LiF (100)/Bi$_{12}$GeO$_{20}$ (100) junction, fit 2
functional: r2SCAN+rVV10 with HSE06 band edges
valence offset (film less substrate): -2.80 eV
conduction offset (film less substrate): 5.68 eV

LaRuGeF (No. 129)
functional: r2SCAN meta-GGA
energy of formation: -1.97 eV per atom

Al$_{0.125}$Ga$_{0.875}$As$_{0.5625}$Sb$_{0.4375}$/In$_x$Ga$_{1-x}$As (x = 0.875) grown on InP(001)
functional: HSE06 + SOC
electron barrier from the first layer into the second: -0.663 eV
hole barrier from the first layer into the second: 0.189 eV
calculated first layer's gap: 0.843 eV
calculated second layer's gap: 0.369 eV

Fd-3m Ge(110) on Fd-3m Si(110), fit 3
functional: r2SCAN+rVV10 with HSE06 band edges
valence offset (film less substrate): 0.919 eV
conduction offset (film less substrate): 0.475 eV
lab value: the interface of Si with Ge: valence band offset = 0.4 eV (Ge's edge is the higher, (111) face, approximate, Ge deposited on Si(111) 7x7, photoemission), conduction band offset = 0.05 eV (in size, (001) face, Ge deposited by CVD on (001) Si, probably not pseudomorphic, reverse-bias capacitance)

ZrB$_2$ (0001)/AlAsO$_4$ (0001) interface
functional: r2SCAN+rVV10 with HSE06 band edges
remark: this method failed a lab check: a barrier's change between two metals on one substrate
electron barrier: 1.40 eV
hole barrier: 4.83 eV

film of NdSb (100) on BaSnO$_3$ (100)
functional: r2SCAN+rVV10
shortest distance across: 2.37 Å
interface dipole: -0.115 eV

LiI (100)/rhombohedral InSe (0001) junction
functional: r2SCAN+rVV10 with HSE06 band edges
valence offset (film less substrate): -0.538 eV
conduction offset (film less substrate): 3.30 eV

Zn$_2$Cr$_7$Se$_3$S$_6$ (No. 162)
functional: r2SCAN meta-GGA
remark: the magnetic order is undecided
largest atomic moment: 3.49 μB
magnetisation: 0.00 T
size of the spin polarisation at Fermi level: 0.00 %

Sr$_2$InSbO$_6$ (No. 14)
functional: r2SCAN meta-GGA
density: 6.30 g/cm³
energy above competing phases: -45 meV/atom
cohesive energy: 4.98 eV/atom
lab value: Sr2InSbO6 (cubic, Fm-3m): density = 6.34 g/cm³

Pt$_2$Si/Si (110) contact
functional: r2SCAN with HSE06 band edges
electron barrier: 0.719 eV
hole barrier: 0.400 eV
lab value: Pt2Si on Si: Schottky barrier for electrons = 0.78 eV ((100) face, n-type)

film of NaBiO$_3$ (0001) on La$_4$Ti$_3$O$_{12}$ (0001)
functional: r2SCAN+rVV10
work of separation: 1.42 J/m²
shortest distance across: 2.29 Å
interface dipole: -1.04 eV

F-43m BeTe(110) on F-43m SiGe(110)
functional: r2SCAN+rVV10
work of separation: 1.80 J/m²
shortest distance across: 2.23 Å
interface dipole: -0.591 eV

KCl (100)/LaBO$_3$ (101) junction
functional: r2SCAN+rVV10 with HSE06 band edges
valence offset (film less substrate): -0.690 eV
conduction offset (film less substrate): -0.830 eV

GdAlO$_3$ (001)/GdTaO$_4$ (001) junction
functional: r2SCAN+rVV10 with HSE06 band edges
remark: 4f levels left out
valence offset (film less substrate): 0.271 eV
conduction offset (film less substrate): 1.51 eV

Fe4Co3B2 (P4/mmm)
functional: r2SCAN meta-GGA
largest atomic moment: 2.54 μB
magnetisation: 1.97 T
size of the spin polarisation at Fermi level: 44 %
lead of parallel spins over the best other order: 94 meV per magnetic atom

film of Al (111) on CdCl$_2$ (0001)
functional: r2SCAN+rVV10
remark: this method failed a lab check: work of separation
work of separation: 0.230 J/m²

RuO2 on Ga2AsSb(001)
functional: r2SCAN with HSE06 band edges
remark: this method failed a lab check: a barrier's change between two contacts on one III–V crystal; this method failed a lab check: a barrier's change between two nitrides or other such compounds on Si or Ge
electron barrier: 0.285 eV
hole barrier: 0.126 eV

Os3Ti on amorphous ZrO2
functional: r2SCAN meta-GGA
remark: a learned potential made the glass; this method failed a lab check: effective work function on HfO₂
effective work function: 4.25 eV

RbNdO$_2$ (10$\bar{1}$4)/orthorhombic BaTiO$_3$ (010) junction
functional: r2SCAN+rVV10 with HSE06 band edges
remark: 4f levels left out
valence offset (film less substrate): 0.750 eV
conduction offset (film less substrate): 2.02 eV

In$_{0.1875}$Al$_{0.6875}$Ga$_{0.125}$As$_{0.5}$Sb$_{0.5}$/InP grown on InP(001)
functional: HSE06 + SOC
electron barrier from the first layer into the second: -0.746 eV
hole barrier from the first layer into the second: 0.650 eV
calculated first layer's gap: 1.48 eV
calculated second layer's gap: 1.38 eV

film of WC (10$\bar{1}$0) on VN (100)
functional: r2SCAN+rVV10
work of separation: 3.87 J/m²
shortest distance across: 2.17 Å
contact potential: 1.64 eV

BaO (100)/trigonal Si$_3$N$_4$ (10$\bar{1}$0) junction
functional: r2SCAN+rVV10 with HSE06 band edges
valence offset (film less substrate): 1.46 eV
conduction offset (film less substrate): -1.45 eV

TiW (100) [bcc (100)]/ZnSb$_2$O$_6$ (100) interface
functional: r2SCAN+rVV10 with HSE06 band edges
remark: this method failed a lab check: a barrier's change between two metals on one substrate
electron barrier: -0.394 eV
hole barrier: 3.21 eV

HgCdTe$_2$ (100) [zincblende (110)]/Sr$_2$Nb$_2$O$_7$ (010) junction
functional: r2SCAN+rVV10 with HSE06 band edges
valence offset (film less substrate): 2.35 eV
conduction offset (film less substrate): -1.27 eV